Calculated properties

BaAg2SiTe2Se2 [C2] by r2SCAN+rVV10 → electron density of states mass 0.41 m_e, effective density of conduction states at 300 K 6.6e+18 per cm³, distance to the next conduction band 1.51 eV, hole mass 0.32 m_e, hole density of states mass 0.32 m_e, effective density of valence states at 300 K 4.5e+18 per cm³
Cs3Cr2SnCl9 [C2] by r2SCAN+U+rVV10 → electron density of states mass 1.3 m_e, effective density of conduction states at 300 K 3.5e+19 per cm³, distance to the next conduction band of its spin 0.97 eV, distance to the conduction bottom of the other spin 1.93 eV, hole mass 0.96 m_e, hole density of states mass 0.60 m_e
BaMgTiF7 [P21/c] by r2SCAN+U → electron density of states mass 17 m_e, effective density of conduction states at 300 K 1.8e+21 per cm³, distance to the next conduction band of its spin 0.00 eV, distance to the conduction bottom of the other spin 0.65 eV, hole density of states mass 18 m_e, effective density of valence states at 300 K 1.9e+21 per cm³
β-gallium sesquioxide by r2SCAN meta-GGA → electron density of states mass 0.26 m_e, effective density of conduction states at 300 K 3.4e+18 per cm³, distance to the next conduction band 3.26 eV, hole mass 3.5 m_e, hole density of states mass 7.6 m_e, effective density of valence states at 300 K 5.2e+20 per cm³
NiTiTaO6 [P42nm] by r2SCAN+U → electron density of states mass 8.1 m_e, effective density of conduction states at 300 K 5.8e+20 per cm³, distance to the next conduction band of its spin 0.00 eV, hole mass 1.9 m_e, hole density of states mass 1.9 m_e, effective density of valence states at 300 K 6.7e+19 per cm³
Sr3US6 [R-3c] by r2SCAN+rVV10 → electron density of states mass 21 m_e, effective density of conduction states at 300 K 2.5e+21 per cm³, distance to the next conduction band 0.00 eV, hole mass 1.3 m_e, hole density of states mass 2.6 m_e, effective density of valence states at 300 K 1.1e+20 per cm³
CmBr2F [R3m] by r2SCAN+rVV10 → electron density of states mass 34 m_e, effective density of conduction states at 300 K 4.9e+21 per cm³, distance to the next conduction band of its spin 0.02 eV, distance to the conduction bottom of the other spin 0.51 eV, hole mass 1.1 m_e, hole density of states mass 0.93 m_e
FrRb2Au3Sb2 [R-3m] by r2SCAN+rVV10 → electron density of states mass 0.31 m_e, effective density of conduction states at 300 K 4.4e+18 per cm³, distance to the next conduction band 0.56 eV, hole mass 0.50 m_e, hole density of states mass 2.1 m_e, effective density of valence states at 300 K 7.9e+19 per cm³
C11H8FNO [P-1] by r2SCAN+rVV10 → electron density of states mass 12 m_e, effective density of conduction states at 300 K 1e+21 per cm³, distance to the next conduction band 0.00 eV, hole mass 3.9 m_e, hole density of states mass 5.3 m_e, effective density of valence states at 300 K 3.1e+20 per cm³
NbVF6 [Fm-3m] by r2SCAN+U → electron density of states mass 19 m_e, effective density of conduction states at 300 K 2.1e+21 per cm³, distance to the next conduction band of its spin 0.00 eV, hole mass 7.5 m_e, hole density of states mass 8.5 m_e, effective density of valence states at 300 K 6.3e+20 per cm³
KBaYSi2O7 [P21/c] by r2SCAN meta-GGA → electron density of states mass 0.51 m_e, effective density of conduction states at 300 K 9.2e+18 per cm³, distance to the next conduction band 0.70 eV, hole mass 2.9 m_e, hole density of states mass 2.7 m_e, effective density of valence states at 300 K 1.1e+20 per cm³
C12H10O16Tb2 [P-1] by r2SCAN+rVV10 → electron density of states mass 6.8 m_e, effective density of conduction states at 300 K 4.4e+20 per cm³, distance to the next conduction band 0.15 eV, hole mass 4.5 m_e, hole density of states mass 7.3 m_e, effective density of valence states at 300 K 5e+20 per cm³
Ag2P2O7 [C2/m] by r2SCAN meta-GGA → electron density of states mass 14 m_e, effective density of conduction states at 300 K 1.3e+21 per cm³, distance to the next conduction band of its spin 0.00 eV, hole mass 1.7 m_e, hole density of states mass 3.2 m_e, effective density of valence states at 300 K 1.5e+20 per cm³
NaLiTiN2 [C2/m] by r2SCAN meta-GGA → electron density of states mass 1.8 m_e, effective density of conduction states at 300 K 6.2e+19 per cm³, distance to the next conduction band 0.68 eV, hole mass 1.5 m_e, hole density of states mass 7.1 m_e, effective density of valence states at 300 K 4.7e+20 per cm³
BaCu2O3 [Cmmm] by r2SCAN meta-GGA → electron density of states mass 4.6 m_e, effective density of conduction states at 300 K 2.4e+20 per cm³, distance to the next conduction band of its spin 0.33 eV, hole mass 1.4 m_e, hole density of states mass 5.7 m_e, effective density of valence states at 300 K 3.4e+20 per cm³
Rb2KTl3Cl6 [C2/m] by r2SCAN+rVV10 → electron density of states mass 0.50 m_e, effective density of conduction states at 300 K 8.8e+18 per cm³, distance to the next conduction band 0.47 eV, hole mass 6.4 m_e, hole density of states mass 12 m_e, effective density of valence states at 300 K 9.9e+20 per cm³